Calculated properties

r2SCAN meta-GGA run on BaIrSn2Ge (I4mm) finished: spectral width of the hyperbolic regime = 0.00 eV, avg. Im ε_inter for λ from 800 to 2500 nm = 32
r2SCAN with spin–orbit coupling run on K2Be2SnF8 (R-3m) finished: valence-band spin splitting = 0.00 meV, VB spin-splitting coefficient α = 0.00 eV Å, conduction-band spin splitting = 0.00 meV, linear spin-splitting coefficient of the conduction band = 0.00 eV Å
r2SCAN meta-GGA run on Li3Nb7O19 (P63/m) finished: band gap pressure coefficient = 15.9 meV/GPa, calculated band gap volume deformation potential = -2.92 eV, calculated volume deformation potential of the minimum direct band gap = -4.46 eV, bulk modulus under hydrostatic loading = 184 GPa
r2SCAN meta-GGA run on ScW (P4/nmm) finished: ⟨q_Bader⟩(Sc) = 1.21 e, ⟨q_Bader⟩(W) = -1.21 e
r2SCAN meta-GGA run on Ti4Au3Sn2 (C2/m) finished: nearest-neighbour spacing d(Au–Au) = 2.85 angstrom, Ti–Au nearest-neighbor distance = 2.87 angstrom, Au–Sn nearest-neighbor distance = 2.90 angstrom
r2SCAN with spin–orbit coupling run on RhSbTe (P213) finished: valence-band spin splitting = 5 meV, conduction-band spin splitting = 29 meV
r2SCAN meta-GGA run on Bi6SeO12 (R-3) finished: ⟨q_Bader⟩(Bi) = 1.96 e, ⟨q_Bader⟩(Se) = 2.83 e, ⟨q_Bader⟩(O) = -1.21 e
HSE06 hybrid DFT run on Ba2SnGeN (P21/m) finished: calculated energy gap = 0.00 eV
r2SCAN+U run on MnTeO4 (P21/c) finished: largest spin magnetic moment in an atom-centered sphere = 4.21 Bohr magnetons, total energy of the lowest non-AM ordering minus that of the lowest AM ordering = -3.3 meV per magnetic atom
r2SCAN meta-GGA run on Ni2Rh7 (P-31m) finished: average Bader volume of Ni = 10.6 Å3, average Bader volume of Rh = 13.9 Å3
r2SCAN+rVV10 run on K5CoO2Se (P4/mmm) finished: energy separation to the next valence band of the same spin = 0.01 eV
r2SCAN+rVV10 run on AuSnGeTe3 (P21/m) finished: E_F-referenced center of mass of the occupied Ge 4s partial DOS = -7.55 eV, number of 4p electrons per germanium atom in filled states = 2.2, number of 5s electrons per tellurium atom in filled states = 1.8, E_F-referenced center of mass of the occupied Te 5s partial DOS = -11.32 eV, number of 5p electrons per tellurium atom in filled states = 4.2, E_F-referenced center of mass of the occupied Te 5p partial DOS = -2.88 eV
HSE06 hybrid DFT run on NaScNb(PO4)3 (R3c) finished: calculated E_g (direct) = 4.18 eV, calculated E_g (with SOC) = 4.16 eV
r2SCAN meta-GGA run on PdAg2Au8 (C2/m) finished: reflectivity for light of wavelength 450 nm = 49 %, reflectivity for light of wavelength 550 nm = 58 %, reflectivity for light of wavelength 633 nm = 67 %, reflectivity for light of wavelength 650 nm = 69 %
r2SCAN+rVV10 run on C14H17NO2 (P21) finished: main component V_zz of the EFG tensor at N = -8.60 ×10²¹ V/m², η_Q(N) = 0.13, absolute value of eQV_zz/h at the nitrogen nucleus = 4.25 MHz, position of the highest-frequency peak in the nitrogen NQR spectrum = 3.32 MHz
r2SCAN+rVV10 run on Ba2TmInSe5 (Cmc21) finished: elastic modulus c11 = 90.9 GPa, elastic modulus c12 = 23.3 GPa, elastic modulus c13 = 32.5 GPa, elastic modulus c22 = 55.9 GPa, elastic modulus c23 = 28.4 GPa, elastic modulus c33 = 63.2 GPa